DFT results

According to r2SCAN, the (102) surface of Li2ThTe3 (Fddd) has a surface energy per unit area of 0.4 J/m^2. At the r2SCAN level, Ti<sub>2</sub>BN (P-3m1) shows an E<sub>form</sub> of -1.4 eV atom⁻¹. At the the study of adsorption in BEEF-vdW (on RPBE's structures) level, a (100)-oriented Co<sub>2</sub>Ge<sub>3</sub>Te surface (P2<sub>1</sub>/c) (slab: large) shows a standard deviation of the hydrogen adsorption energy over the BEEF-vdW ensemble of 0.11 eV, a standard deviation of the sulfur adsorption energy over the BEEF-vdW ensemble of 0.14 eV and a σ<sub>BEEF</sub>-vdW(ΔE<sub>ads</sub>(H) − ΔE<sub>ads</sub>(S)) of 0.15 eV. According to r2SCAN, CsHf<sub>2</sub>N<sub>3</sub> (P-3m1) has a V/N of 15 Å3/atom. At the PBEsol level, Pt<sub>6</sub>SnBi (Cmcm) shows a modulus of rigidity (G) of 38 GPa and an E of 107 GPa. According to HSE06, LiMgNiSb (F-43m) has an E<sub>form</sub> of -0.5 eV atom⁻¹. According to r2SCAN, Na<sub>4</sub>CuSc<sub>2</sub>In<sub>3</sub>ZrS<sub>12</sub> (P2<sub>1</sub>/m) has a r2SCAN high-frequency relative permittivity of 6.35. At the r2SCAN level, KZnH<sub>3</sub> (P2<sub>1</sub>2<sub>1</sub>2<sub>1</sub>) shows a total magnetic moment per atom of 0.0 Bohr magnetons per atom. At the HSE06 level, Cd2GeSiN4 (Pc) shows a calculated bandgap energy of 2.6 eV. According to r2SCAN, Li2AcInSe4 (P3121) has a V/N of 27 Å3/atom. At the r2SCAN+rVV10 level, VSiSe<sub>3</sub> (R-3) shows a calculated density of 4.74 g cm⁻³, an energy relative to competing phases of 28 meV per atom and a cohesive energy (E<sub>coh</sub>) of 4.29 eV atom⁻¹. According to derived from r2SCAN, and from the RPA on the lowest face (on RPBE's orbitals, with r2SCAN's relaxation), ordered Mg<sub>0.5</sub>Zn<sub>0.5</sub>S (P-4m2) has a RPA Griffith toughness of 0.3 MPa √m. At the r2SCAN level, PbBe3ScAlO7 (Cmc21) shows a total magnetic moment per atom of 0.0 Bohr magnetons per atom. At the the study of doping limits (r2SCAN, against HSE06's band edges) level, Zn<sub>2</sub>PCl (I-42d) shows an E<sub>F</sub> − E<sub>V</sub> at the p-type doping limit of 0.89 eV, an n-type Fermi-level limit below E<sub>C</sub> of 0.97 eV and a lower of the n-type and p-type doping limits of 0.89 eV. In experiments on ThGeO4 (I41/a), the density is 7.98 g/cm³ (scheelite (α), directly measured density). At the HSE06 level, scheelite thorium germanate shows a calculated smallest valence-to-conduction band separation at the same k-point of 6.13 eV, a calculated density of 8.05 g cm⁻³ and an energy relative to competing phases of 18 meV per atom. According to r2SCAN, Ca<sub>7</sub>WO<sub>7</sub> (P4/nmm) has a calculated density of 4.57 g cm⁻³, a cohesive energy (E<sub>coh</sub>) of 5.75 eV atom⁻¹ and a D(E<sub>F</sub>) of 0.065 per eV per atom.